Calculations on CaPb2F6 (space group P-3) with r²SCAN+rVV10 yield a magnetization M of 0.00 μ_B/atom.